DFT results

crystal & symmetry & method & effective mass enhancement \\
\hline
YFe2C6 & P-31m & PBEsol+DMFT & 1.558 \\